Simulation summary

When the (0001) surface of TiCo3 (space group R-3m) (6.1 Å film) is calculated with BEEF-vdW (remark: doubtful: it includes the strain energy of another functional's geometry), the surface energy σ is 2.25 J/m².

When V2CoPd (110) (space group No. 123) (thickness t = 7.4 Å) is calculated with DFT (PBEsol), the surface energy σ is 2.60 J/m².

When MgTi2Ga2 (100) (space group No. 127) (thickness t = 3.5 Å) is calculated with r²SCAN-L (remark: doubtful: it includes the strain energy of another functional's geometry), the surface energy σ is 1.65 J/m².

We ran MACE-MPA-0 (machine-learned potential) on the (110) surface of BaPt2Sb2 (space group C2/m) (4.8 Å film) and found that its surface energy σ is 0.47 J/m².

We ran HSE06 hybrid DFT on V8Pt (101) (space group No. 139) (thickness t = 5.7 Å) (remark: doubtful: it includes the strain energy of another functional's geometry) and found that its surface energy σ is 2.87 J/m².

When the (100) surface of SrS3 (space group P-421m) (16.6 Å film) is calculated with r2SCAN meta-GGA, the surface energy σ is 0.42 J/m².

We ran r2SCAN meta-GGA on K2MnH6 (110) (space group No. 225) (thickness t = 5.7 Å) and found that its surface energy σ is 0.22 J/m².

We ran PET-MAD-S 1.6 (machine-learned potential) on W3B (010) (space group No. 63) (thickness t = 9.2 Å) and found that its surface energy σ is 3.29 J/m².

We ran PET-MAD-S 1.6 (machine-learned potential) on the (110) surface of Hf2InB2 (space group Cmmm) (12.1 Å film) and found that its surface energy σ is 2.27 J/m².

We ran rigid-ion Morse (force field) on Zr2TiO6 (101) (space group No. 136) (thickness t = 8.5 Å) and found that its surface energy σ is 2.65 J/m².

We ran r2SCAN meta-GGA on NiAgIn2 (010) (space group No. 44) (thickness t = 6.5 Å) (remark: doubtful: the cell's symmetry or starting geometry may have kept it from a lower structure) and found that its surface energy σ is 0.94 J/m².

When Ti3MoCo2Si3 (010) (space group No. 38) (thickness t = 21.5 Å) is calculated with r²SCAN+rVV10, the surface energy σ is 3.01 J/m².

We ran DFT-LDA on Pb3S2Se (100) (space group No. 71) (thickness t = 10.5 Å) (remark: doubtful: it includes the strain energy of another functional's geometry) and found that its surface energy σ is 0.64 J/m².

We ran DFT-LDA on the (100) surface of LaSeCl (space group Pnma) (7.5 Å film) (remark: doubtful: it includes the strain energy of another functional's geometry) and found that its surface energy σ is 0.89 J/m².

We ran AM05 on the (100) surface of Mn2AlSi (space group I4/mmm) (7.5 Å film) (remark: doubtful: it includes the strain energy of another functional's geometry) and found that its surface energy σ is 2.19 J/m².

We ran DFT (PBEsol) on PdZn3 (100) (space group No. 139) (thickness t = 7.5 Å) and found that its surface energy σ is 1.42 J/m².

When AuO (110) (space group No. 88) (thickness t = 4.8 Å) is calculated with r2SCAN meta-GGA, the surface energy σ is 0.96 J/m².

We ran SevenNet-l3i5 (machine-learned potential) on Co5Pd (10-10) (space group No. 164) (thickness t = 4.4 Å) and found that its surface energy σ is 2.12 J/m².

When Al3AsSb2 (10-10) (space group No. 186) (thickness t = 7.3 Å) is calculated with PET-MAD-S 1.6 (machine-learned potential), the surface energy σ is 0.57 J/m².

When Au3Ag4 (010) (space group No. 71) (thickness t = 10.2 Å) is calculated with HSE06 hybrid DFT (remark: doubtful: it includes the strain energy of another functional's geometry), the surface energy σ is 0.92 J/m².

We ran HSE06 hybrid DFT on CaGeSeO6 (11-20) (space group No. 149) (thickness t = 9.8 Å) and found that its surface energy σ is 1.00 J/m².

When SrHgPb (11-20) (space group No. 186) (thickness t = 7.5 Å) is calculated with DFT (PBEsol) (remark: doubtful: this method may have relaxed the cell to another structure than the given one), the surface energy σ is 0.66 J/m².

We ran DFT-LDA on the (110) surface of Ag4CuIn (space group P4/mmm) (8.4 Å film) (remark: doubtful: it includes the strain energy of another functional's geometry) and found that its surface energy σ is 1.15 J/m².

When AgCuSn (100) (space group No. 139) (thickness t = 8.2 Å) is calculated with BEEF-vdW (remark: doubtful: it includes the strain energy of another functional's geometry), the surface energy σ is 0.66 J/m².